compound & symmetry & system & method & min. optical phonon freq. at Γ (imag. as negative) [cm-1] \\
\hline
cubic Cu₃AsSe₄ & P4̄3m, cubic & at 1.5 GPa & HSEsol & 56.58 \\